Simulation summary

1. AlBN2 [P3m1]: r²SCAN theoretical E_gap 4.84 eV
2. WMoSeSTe2 [P3m1], 2 + 2 superlattice: HSE06@PBE theoretical E_gap 0.65 eV
3. ordered GaSe0.5S0.5, isolated sheet, two monolayers in the same orientation, sulfur above selenium: LDA theoretical E_gap 1.64 eV
4. SnPbP2 [P2/m], superlattice period 1 + 1: revTPSS theoretical E_gap 0.00 eV